compound & symmetry & method & result & observed \\
\hline
ordered Cs1.5Rb0.5PbSn & C2, no. 5 & r2SCAN+rVV10 & density 5.02 g/cm³; cohesive energy 2.43 eV/atom & - \\
ZnCr2Sc & Pmma, no. 51 & DFT-r2SCAN & density 5.62 g/cm³; energy above competing phases 106 meV/atom; cohesive energy 3.22 eV/atom; states at Fermi level 0.50 per eV per atom & - \\
AlNi3Mn4 & Imm2, no. 44 & DFT-r2SCAN & density 7.07 g/cm³; energy above competing phases 60 meV/atom; cohesive energy 4.07 eV/atom; states at Fermi level 0.37 per eV per atom & - \\
IrV2O7 & I4/mcm & r2SCAN+rVV10 & density 5.64 g/cm³; energy above competing phases 262 meV/atom; cohesive energy 5.53 eV/atom; states at Fermi level 0.25 per eV per atom & - \\
Rh2BaSiS6 & P-1, no. 2 & DFT-r2SCAN & density 4.19 g/cm³; energy above competing phases 53 meV/atom; cohesive energy 4.58 eV/atom & - \\
RbBH4 & P42/nmc & DFT-r2SCAN & density 2.01 g/cm³; energy above competing phases -123 meV/atom; cohesive energy 3.17 eV/atom & RbBH4 (cubic, Fm-3m): density = 1.92 g/cm³ \\
Mn4CaC4 & I4/m, no. 87 & DFT-r2SCAN & density 5.33 g/cm³; energy above competing phases 118 meV/atom; cohesive energy 5.06 eV/atom; states at Fermi level 0.34 per eV per atom & - \\
Au2MgS2 & P-1, no. 2 & r2SCAN+rVV10 & density 7.45 g/cm³; energy above competing phases 49 meV/atom; cohesive energy 3.79 eV/atom & - \\
PtNiMn2Si2 & Pmc21, no. 26 & DFT-r2SCAN & density 8.81 g/cm³; energy above competing phases 7 meV/atom; cohesive energy 4.94 eV/atom; states at Fermi level 0.32 per eV per atom & - \\
PtCoBaO4 & P-1, no. 2 & r2SCAN+U & density 7.86 g/cm³; energy above competing phases 104 meV/atom & - \\
Ga4VO8 & C2/m & r2SCAN+U & density 5.31 g/cm³; energy above competing phases 0 meV/atom & - \\
PbFe4V2O12 & R3m & r2SCAN+U & density 4.96 g/cm³; energy above competing phases 53 meV/atom & - \\
Co4Cu3O7 & R3m, no. 160 & r2SCAN+U & density 6.32 g/cm³; energy above competing phases 36 meV/atom & - \\
Ti5Fe3C & P4/mmm & DFT-PBEsol & density 6.20 g/cm³; energy above competing phases 45 meV/atom; states at Fermi level 0.55 per eV per atom & - \\
Fe2AcGe2 & I4/mmm, no. 139 & DFT-r2SCAN & density 8.20 g/cm³; energy above competing phases 74 meV/atom; cohesive energy 4.49 eV/atom; states at Fermi level 0.53 per eV per atom & - \\
Zn4ScGe2 & P-3m1, no. 164 & DFT-r2SCAN & density 5.88 g/cm³; cohesive energy 2.76 eV/atom; states at Fermi level 0.186 per eV per atom & - \\
ZnSrO & P4/nmm, no. 129 & DFT-r2SCAN & density 5.69 g/cm³; energy above competing phases 46 meV/atom; cohesive energy 3.98 eV/atom; states at Fermi level 0.11 per eV per atom & - \\
Bi4RhScBa3 & P-4m2, no. 115 & DFT-r2SCAN & density 7.22 g/cm³; energy above competing phases 183 meV/atom; cohesive energy 3.56 eV/atom; states at Fermi level 0.76 per eV per atom & - \\
FeO & P21/c & r2SCAN+U & density 4.73 g/cm³; energy above competing phases 63 meV/atom & FeO (wuestite, Fm-3m): density = 6 g/cm³ \\
TlLiGe7 & P-43m, no. 215 & DFT-r2SCAN & density 5.77 g/cm³; energy above competing phases 146 meV/atom; cohesive energy 3.35 eV/atom; states at Fermi level 0.08 per eV per atom & - \\
Zn2GeO3 & P21/c & DFT-r2SCAN & density 5.21 g/cm³; energy above competing phases 186 meV/atom; cohesive energy 3.94 eV/atom & - \\
VCeO4 & P21/m, no. 11 & DFT-r2SCAN & density 4.93 g/cm³; energy above competing phases 166 meV/atom; cohesive energy 6.42 eV/atom & VCeO4 (I41/amd): density = 4.73 g/cm³ (295 K) \\
YCoMnF7 & P21/c & r2SCAN+U & density 4.48 g/cm³; energy above competing phases 15 meV/atom & - \\
Mn8Nb3Zr & Cm, no. 8 & DFT-r2SCAN & density 7.40 g/cm³; energy above competing phases -4 meV/atom; cohesive energy 4.31 eV/atom; states at Fermi level 0.77 per eV per atom & - \\